DFT results

Calculations on a-Si–C (29 at.% Si and 71 at.% C, 1.996 g/cm3) with r2SCAN+rVV10 (remark: a learned potential made the glass) yield a Young's modulus of 144 GPa, a mean bond length of 1.749 Å, a formation energy of 0.540 eV/atom and a pressure of -2.6 GPa.